Crystal, System, Functional, Remark, Result
*SiHN(C(CH3)(NCH3))(CH3) → *Me-amd + *SiH over Co(0001), "Me-amd: N,N'-dimethylacetamidinate", optB88-vdW//rev-vdW-DF2, not checked against measurements, Δ_rE for separately adsorbed species -0.02 eV
the reaction Hf(N(CH3)2)2CpN* → Hf(N(CH3)2)CpN* + N(CH3)2* on Hf/N-terminated HfN(100), -, rev-vdW-DF2, this method puts whole depositions too far uphill, Δ_rE for separately adsorbed species -0.21 eV
glassy Ga2O3, "reaction Ga-O + H2S → Ga-SH + H-O of one molecule with one Ga-O bond, one 1.79 Å bond screened for low saddle-point and product energies, nearest neighbours 4 O for the attacked Ga and 2 Ga for the leaving O, whose bond angle is 103°", rev-vdW-DF2 on r²SCAN+rVV10 geometries, the same calculation in r2SCAN+rVV10 missed its lab check on reaction energies; a learned potential made the glass; other bonds change too; the search is unsure in glasses with a metal; the molecule falls apart with next to no barrier; the attacked bond doesn't fully break, ΔE_r with respect to the isolated gas molecule and the empty glass host (exothermic if < 0) -0.84 eV
reaction Al(N(CH3)2)(Cp)* → Al(N(CH3)2)* + (Cp)* on Al-terminated D023-ZrAl3(110), -, optB88-vdW//rev-vdW-DF2, this method puts whole depositions too far uphill, Δ_rE for separately adsorbed species 0.43 eV
elementary step N2O* → N2* + O* on the Ru(0001) surface precovered by 1.9 chd nm⁻², "1.59 nm² cell, chd: 1,3-cyclohexadiene", rev-vdW-DF2, not checked against measurements, Δ_rE for separately adsorbed species -2.63 eV
the reaction (Cp)* → cyclo[CCHCHCHCH]* + H* on Al/Cu-terminated θ-CuAl2(101), -, RPBE//rev-vdW-DF2, not checked against measurements, Δ_rE for separately adsorbed species 0.31 eV
the reaction CH3CH2OH* → CH3CH2O* + H* on Mo(110) precovered with 10.7 O per nm², 1.12 nm² cell, rev-vdW-DF2, not checked against measurements; the layer rearranges into a lower form than its reference; the layer has a lower arrangement that the search missed, Δ_rE for separately adsorbed species -1.20 eV
glassy GeSe, "reaction Ge-Se + NH3 → Ge-NH2 + H-Se of one molecule with one Ge-Se bond, minimum from a search over such bonds", PBE0-D3(BJ) on r²SCAN+rVV10 geometries, the same calculation in r2SCAN+rVV10 missed its lab check on reaction energies; a learned potential made the glass, ΔE_r with respect to the isolated gas molecule and the empty glass host (exothermic if < 0) 0.52 eV
the reaction H2* → 2 H* on Rh(211) precovered with 2.2 acac per nm², "1.78 nm² cell, acac: acetylacetonate", r²SCAN+rVV10//rev-vdW-DF2, not checked against measurements; it may split as it lands; the slab's lower magnetic state isn't used, Δ_rE for separately adsorbed species -0.73 eV
BPSG with an atomic ratio B:P:Si = 3:2:14 (modeled as Si28B6P4O75), "reaction Si-O + HCl → Si-Cl + H-O of one molecule with one Si-O bond, one 1.6 Å bond screened for low product energy, nearest neighbours 4 O for the attacked Si and 1 B plus 1 Si for the leaving O, whose bond angle is 140°", r²SCAN+rVV10, this method missed its lab check on reaction energies; the glass is a bond-switching model, ΔE_r with respect to the isolated gas molecule and the empty glass host (exothermic if < 0) -0.30 eV
reaction star-C4* → CCC* + C* on Al/Co-terminated CoAl(110), star-C4: three bare carbon atoms around a fourth, rev-vdW-DF2, not checked against measurements; the program warned about an electronic state, Δ_rE for separately adsorbed species -1.37 eV
reaction Ti(CH3)Cp2* → TiCp2* + CH3* on N/Ti-terminated TiN(100), -, r²SCAN+rVV10//rev-vdW-DF2, this method puts whole depositions too far uphill, Δ_rE for separately adsorbed species 0.70 eV
bare (110)-oriented GaAs substrate, "etch step (*AsCl)(*Cl)GaCl2 → the surface without it + GaCl3(g) (GaCl3 leaving; once the site has reacted with 3 Cl2), supercell cross-section 1.35 nm²", r²SCAN+rVV10, not checked against measurements, reaction energy to separated products 1.10 eV
bare monoclinic HfO2(-111), "reaction SiCl3* → SiCl2* + Cl* (further dissociation; following Si2Cl6 → SiCl3* + SiCl3*; the grafted Si is bonded to one O of the surface; SiCl3 = trichlorosilyl), 1.31 nm² cell", rev-vdW-DF2//r²SCAN+rVV10, not checked against measurements, "energy of reaction 0.11 eV; energy of reaction to the product, lowest-energy site found -0.19 eV"
Mo(NH2)(PF3)4* → Mo(NH)(PF3)4* + H* on the Mo/N-terminated β-Mo2N(001) surface, -, rev-vdW-DF2, this method puts whole depositions too far uphill; a bond is so stretched that an adsorbate may be little more than its pieces, Δ_rE for separately adsorbed species -0.08 eV
ligand-dissociation step Ir(cyclo[CCH2CH2CHCHCH2CH2CH])* ⟶ Ir* + cyclo[CCH2CH2CHCHCH2CH2CH]* at the Ir(100) surface, -, RPBE//rev-vdW-DF2, this method puts whole depositions too far uphill, Δ_rE for separately adsorbed species 0.76 eV
H2O* + I* -> HI* + OH* on Al/Cu-terminated η2 CuAl (001) (lattice parameters b < c < a), -, rev-vdW-DF2, not checked against measurements, Δ_rE for separately adsorbed species 0.85 eV
Ta(CH3)(NH2)Cl2* → Ta(CH3)Cl2* + NH2* on the N-terminated ε-TaN(10-11) surface, -, optB88-vdW//rev-vdW-DF2, this method puts whole depositions too far uphill, Δ_rE for separately adsorbed species -0.59 eV
splitting of CHC(O)O* into co-products CO2* and CH* on the (111) face of platinum, -, RPBE//rev-vdW-DF2, not checked against measurements, Δ_rE for separately adsorbed species -1.43 eV
adsorbate-free (10-10) surface of wurtzite-type ZnO, "reaction WF5* → WF4* + F* (further dissociation; following WF6 → WF5* + F*; the grafted W is bonded to one O of the surface), periodic surface cell, 1.34 nm²", HSE06-D3(BJ)//r²SCAN+rVV10, not checked against measurements; the initial surface has a lower form, "energy of reaction 0.10 eV; energy of reaction to the product, lowest-energy site found -1.37 eV"
CH3N(CH3)CH2CHN(CH3)CH3 transfer from adsorbed Ni(CH3N(CH3)CH2CHN(CH3)CH3)Cl2 to the Al-terminated NiAl(100) surface to leave adsorbed NiCl2, -, rev-vdW-DF2, this method puts whole depositions too far uphill, Δ_rE for separately adsorbed species -0.33 eV
α-cristobalite SiO2(101) with 4.9 single silanols per nm², "reaction Sn-O-H* + SiMe3(NMe2) → Sn-O-SiMe3* + HNMe2 (next cycle's ligand exchange; following O-H* + SnCl4 → O-SnCl3* + HCl and then O-SnCl3* + H2O → O-SnCl2(OH)* + HCl and then O-SnCl2(OH)* + H2O → O-SnCl(OH)2* + HCl and then O-SnCl(OH)2* + H2O → O-Sn(OH)3* + HCl; the grafted Sn is bonded to one O and one OH of the surface), 1.63 nm² cell", HSE06-D3(BJ)//r²SCAN+rVV10, not checked against measurements; the reference surface relaxed to a lower form; the starting fragment isn't quite the equation's, "reaction energy with reactants and products at infinite separation -0.88 eV; ΔE (separated reactants → adsorbed products, before desorption) -1.19 eV; desorption energy of the gaseous byproduct 0.31 eV"
Si0.5Ge0.5(100)-(2×1):H (one H per dimer atom), "etch step (*Ge)(*GeH)(*Si)SiH + Cl2(g) → (*Ge)(*GeH)SiHCl + *SiCl (Cl2 breaking the Si-Si back bond), reacting Si initially bonded to H (1.49 Å), Si (2.36 Å), Ge (2.40 Å) and Ge (2.45 Å), breaking the 2.36 Å bond, cell area 1.22 nm²", HSE06-D3(BJ)//r²SCAN+rVV10, not checked against measurements; one random arrangement of the alloy, reaction energy from separated reactants to product -2.23 eV
hydroxylated h-La2O3(0001) with 10.0 OH/nm², "reaction O-H* + O-AlMe(OiPr)* → (O)2Al(OiPr)* + CH4 (later ligand exchange; following O-H* + AlMe2(OiPr) → O-AlMe(OiPr)* + CH4; the grafted Al is bonded to one O and one OH of the surface), periodic surface cell, 1.20 nm²", HSE06-D3(BJ)//r²SCAN+rVV10, not checked against measurements; may be largely strain, reaction energy to the separated products 0.06 eV; surface reaction energy excluding product desorption -0.18 eV; desorption energy E_des (gaseous product) 0.23 eV